Simulation summary

At the DFT-r2SCAN level, AuAgY2O4 in #187 shows a constant-volume specific heat capacity at 298 K of 0.302 J/g·K.

According to r2SCAN+U, InCoSr2O5 in #36 has a constant-volume specific heat capacity at 298 K of 0.437 J/g·K.

According to DFT-r2SCAN, scheelite-type YVO4 in I41/a has a constant-volume specific heat capacity at 298 K of 0.541 J/g·K.

According to r2SCAN+U, MnCo3MgO8 in #5 has a constant-volume specific heat capacity at 298 K of 0.574 J/g·K.

At the DFT-r2SCAN level, soddyite (U2SiO8·2H2O) shows a constant-volume specific heat capacity at 298 K of 0.411 J/g·K.

At the DFT-r2SCAN level, Bi2Ni4Zr3Sb2 in #121 shows a constant-volume specific heat capacity at 298 K of 0.221 J/g·K.

According to r2SCAN+rVV10, NbTaCu6Te8 in #115 has a constant-volume specific heat capacity at 298 K of 0.228 J/g·K.

At the r2SCAN+U level, V4O7F5 in #1 shows a constant-volume specific heat capacity at 298 K of 0.725 J/g·K.